DFT results

Within r2SCAN with HSE06 band edges, a La(i) center in La3InO6 (Cmc21, #36) (remark: further charges may be stable) is found to have a (3+/+) charge transition level above the VBM of 2.92 eV and a (3+/+) charge transition level below the CBM of 1.36 eV.
A H(i) center in NbO(AsO4) (P4/n, #85) was studied in r2SCAN with HSE06 band edges, where its (+/−) charge transition level above the VBM equals 3.79 eV and its (+/−) charge transition level below the CBM equals 1.04 eV.
Within HSE06, As on Se's site in Sc2Se3 (C2/m) (site 8j at 0.25 0.34 0.76) (remark: further charges may be stable) is found to have a (3+/2+) charge transition level above the VBM of 0.11 eV, a (3+/2+) charge transition level below the CBM of 1.29 eV, a (2+/0) charge transition level above the VBM of 0.15 eV, a (2+/0) charge transition level below the CBM of 1.25 eV, a (0/−) charge transition level above the VBM of 0.43 eV and a (0/−) charge transition level below the CBM of 0.97 eV.
A Mg(La) center in Ba2LaTaO6 (C2/m, #12) was studied in r2SCAN with HSE06 band edges, where its (0/−) charge transition level above the VBM equals 1.14 eV and its (0/−) charge transition level below the CBM equals 3.96 eV.
A Zn(S) center in 6H-ZnS (P63mc, #186) (site 2b at 1/3 2/3 0.96) was studied in r2SCAN with HSE06 band edges (remark: further charges may be stable), where its (2+/+) charge transition level above the VBM equals 1.75 eV, its (2+/+) charge transition level below the CBM equals 1.65 eV, its (+/0) charge transition level above the VBM equals 1.97 eV, its (+/0) charge transition level below the CBM equals 1.42 eV, its (0/−) charge transition level above the VBM equals 2.80 eV and its (0/−) charge transition level below the CBM equals 0.59 eV.
Within r2SCAN with HSE06 band edges, a Li(Sr) center in orthorhombic SrHfO3 (Pnma, #62) is found to have a (0/−) charge transition level above the VBM of 0.91 eV and a (0/−) charge transition level below the CBM of 4.95 eV.
A v(Li) center in KLi4NbO5 (P-1, #2) (site 2i at 0.16 -0.0 0.38) was studied in r2SCAN with HSE06 band edges (remark: further charges may be stable), where its (0/−) charge transition level above the VBM equals 1.56 eV and its (0/−) charge transition level below the CBM equals 4.04 eV.
O vacancy in BiO(NO3) (Pcca) (site 4d at 0.25 0 0.01) was studied in r2SCAN+rVV10 with HSE06 band edges (remark: further charges may be stable), where its (2+/0) charge transition level above the VBM equals 2.62 eV and its (2+/0) charge transition level below the CBM equals 1.47 eV.
Within HSE06, Mg on Sc's site in scheelite-type ScVO4 (I41/a) is found to have a (+/−) charge transition level above the VBM of 1.05 eV and a (+/−) charge transition level below the CBM of 2.93 eV.
Within PBE0, a F(O)-v(Hf) pair in HfSiO4 (I41/amd, #141) is found to have a (−/3−) charge transition level above the VBM of 2.31 eV.
Si on V's site in TlVO(SO4)2 (P212121) was studied in r2SCAN with HSE06 band edges, where its (0/−) charge transition level above the VBM equals 1.61 eV and its (0/−) charge transition level below the CBM equals 1.11 eV.
Within HSE06, a v(Si) center in wollastonite-1A (CaSiO3) (site 2i at 0.23 0.55 0.32) (remark: further charges may be stable) is found to have a (2+/+) charge transition level above the VBM of 1.22 eV, a (2+/+) charge transition level below the CBM of 5.45 eV, a (+/0) charge transition level above the VBM of 1.66 eV, a (+/0) charge transition level below the CBM of 5.00 eV, a (0/−) charge transition level above the VBM of 1.94 eV and a (0/−) charge transition level below the CBM of 4.72 eV.
Within r2SCAN+rVV10 with HSE06 band edges, F on Te's site in Cu2CdSnTe4 (I-42m) is found to have a (+/−) charge transition level above the VBM of 0.34 eV and a (+/−) charge transition level below the CBM of 0.36 eV.
A v(Ac) center in AcCl3 (P63/m, #176) was studied in r2SCAN+rVV10 with HSE06 band edges (remark: further charges may be stable), where its (3+/2+) charge transition level above the VBM equals 0.41 eV, its (3+/2+) charge transition level below the CBM equals 5.96 eV, its (2+/+) charge transition level above the VBM equals 0.53 eV, its (2+/+) charge transition level below the CBM equals 5.84 eV, its (+/−) charge transition level above the VBM equals 1.36 eV and its (+/−) charge transition level below the CBM equals 5.01 eV.
A v(O) center in Bi2Si3O9 (P63/m, #176) (site 6h at 0.06 0.81 0.25) was studied in HSE06 (remark: further charges may be stable), where its (2+/0) charge transition level above the VBM equals 2.34 eV, its (2+/0) charge transition level below the CBM equals 2.74 eV, its (0/−) charge transition level above the VBM equals 4.78 eV and its (0/−) charge transition level below the CBM equals 0.31 eV.
Within HSE06, a H(i) center in BaZrF6 (Cmme, #67) is found to have a (+/−) charge transition level above the VBM of 6.28 eV and a (+/−) charge transition level below the CBM of 2.44 eV.